r2SCAN+rVV10 run on BuOH adsorbed on bare Mo(110), adsorbed as the whole molecule, 0.89 per square nanometre finished: shortest bond from adsorbate O to surface Mo = 2.23 angstrom, largest change in d(C–O) from the free to the adsorbed molecule = 0.026 angstrom, largest change in d(C–H) from the free to the adsorbed molecule = 0.012 angstrom